(103) Ni₂CaGe₂ surface [I4/mmm], Ni termination above Ge by r2SCAN meta-GGA -> electron work function 3.95 eV
Ir2Al9 [P21/c], (111) surface, ending in Al over Al and 2 Al by r2SCAN meta-GGA -> electron work function 4.22 eV